Calculated properties

Calculations on Si_C in Ta3AlC2 MAX phase (1 in 16) with PET-OMat-S (machine-learned potential) yield a substitutional energy of 3.86 eV.
Calculations on Zr substituting for Ta in TaIrSi [Pnma] (1 in 8) with HSE06 hybrid DFT yield a substitutional energy of -0.86 eV.
With r2SCAN meta-GGA, we obtain for Zr_Al in AlB2 [P6/mmm] (1 in 18) (remark: doubtful) a substitutional energy of -1.91 eV.
With r2SCAN+rVV10, we obtain for Mn substituting for Pd in PdCu6Zn [P-6m2] (1 in 6) (remark: doubtful: it includes the strain energy of another functional's geometry) a substitutional energy of 0.24 eV.
Calculations on Br_S (site 5 of 8) in TaNb2WS8 [R3m] (1 in 24) with PET-OMAD-S (machine-learned potential) (remark: doubtful: it includes the strain energy of another functional's geometry) yield a substitutional energy of -0.12 eV.
Calculations on In_Si in BeAg2SiS4 [I-4] (1 in 5) with rev-vdW-DF2 (remark: doubtful: it includes the strain energy of another functional's geometry) yield a substitutional energy of 1.40 eV.
With BLYP, we obtain for Ba substituting for W (5-fold site) in La2W2O9 [P-1] (1 in 4) (remark: doubtful: it includes the strain energy of another functional's geometry) a substitutional energy of 7.27 eV.
Calculations on O substituting for N (next to 1 C) in MnC4N6 [P42/mnm] (1 in 24) with DFT (PBEsol) (remark: not the ground state; doubtful: the cell isn't fully relaxed) yield a substitutional energy of -1.11 eV.
With SevenNet-l3i5 (machine-learned potential), we obtain for Mn_Ti in Ti2Rh [I4/mmm] (1 in 18) a substitutional energy of 0.70 eV.
With MACE-MPA-0 (machine-learned potential), we obtain for Te substituting for Ge (site 2 of 3) in CaGeO3 wollastonite [P-1] (1 in 6) a substitutional energy of 2.51 eV.
With HSE06 hybrid DFT, we obtain for Mo_Nb (14-fold site) in Ta4Nb3V [P4/mmm] (1 in 12) a substitutional energy of -0.37 eV.
With DFT (PBEsol), we obtain for Ge_As (8-fold site) in Ca6As3O2 [Fmmm] (1 in 9) a substitutional energy of 2.10 eV.
Calculations on Zn_Ag in AgAlSe2 [P-4m2] (1 in 8) with r2SCAN meta-GGA yield a substitutional energy of 0.71 eV.
Calculations on Bi_Sb in MgPd2Sb [Fm-3m] (1 in 8) with HSE06 hybrid DFT yield a substitutional energy of 0.51 eV.
With r2SCAN+rVV10, we obtain for Hf_V in B2 VRu (1 in 16) a substitutional energy of -0.51 eV.
Calculations on Zr_Sc (site 2 of 5) in Sc2Te3 [P-1] (1 in 16) with r2SCAN meta-GGA yield a substitutional energy of 1.17 eV.
With r2SCAN+SOC, we obtain for Ca_Ti in hexagonal TiB2 (1 in 8) a substitutional energy of 4.18 eV.
Calculations on Lu substituting for La in La2Au3GaAl4 [C222] (1 in 6) with AM05 (remark: doubtful: it includes the strain energy of another functional's geometry) yield a substitutional energy of 0.80 eV.
With PET-OMAD-S (machine-learned potential), we obtain for P_As (site 3 of 4) in CoPdAs6 [C2/m] (1 in 24) a substitutional energy of -0.12 eV.
With PET-OMAD-S (machine-learned potential), we obtain for Bi_Sb (site 2 of 2) in Ga4As3Sb [Cm] (1 in 6) a substitutional energy of 0.55 eV.
With r2SCAN meta-GGA, we obtain for Ba_Cs in Cs2PtF4Cl2 [I4/mmm] (1 in 8) (remark: doubtful) a substitutional energy of -2.22 eV.
With optB86b-vdW, we obtain for Ge_Ga in chalcopyrite CuGaS2 (1 in 8) (remark: doubtful: it includes the strain energy of another functional's geometry) a substitutional energy of 1.77 eV.
With DFT (PBEsol), we obtain for Sn substituting for Sb in Zn2Si2As3Sb [C2] (1 in 4) a substitutional energy of 0.74 eV.
With mBEEF, we obtain for Gd_Th in Rb2CaThSe4 [P2/m] (1 in 4) (remark: doubtful: it includes the strain energy of another functional's geometry) a substitutional energy of 1.66 eV.
Calculations on Se substituting for S (site 1 of 2) in Ba2CaB2S6 [C2/m] (1 in 18) with optB88-vdW (remark: doubtful: it includes the strain energy of another functional's geometry) yield a substitutional energy of 0.74 eV.
Calculations on Ta substituting for Nb in Mg3Nb6O11 [P-3m1] (1 in 12) with SevenNet-l3i5+D3(BJ) (machine-learned potential) yield a substitutional energy of -0.25 eV.
With HSE06 hybrid DFT, we obtain for Ge_As (6-fold site) in WAs2 [C2/m] (1 in 24) (remark: doubtful: it includes the strain energy of another functional's geometry) a substitutional energy of -0.06 eV.
Calculations on Cd_Mg in MgSc2CSn [P2/m] (1 in 6) with DFT (PBEsol) yield a substitutional energy of 1.06 eV.
Calculations on Ba substituting for La in MgLaYAl [F-43m] (1 in 8) with mBEEF (remark: doubtful: it includes the strain energy of another functional's geometry) yield a substitutional energy of 1.10 eV.
With HSE06 hybrid DFT, we obtain for Cr substituting for Co in Ta2Co [I4/mcm] (1 in 8) a substitutional energy of 2.09 eV.
Calculations on Re_Mo (site 1 of 2) in delta-MoN [P63mc] (1 in 16) with HSE06 hybrid DFT yield a substitutional energy of 1.32 eV.
With DFT (PBEsol), we obtain for Ag substituting for Pb (site 1 of 3) in MgPb3Sn2S6 [P3m1] (1 in 9) a substitutional energy of 1.21 eV.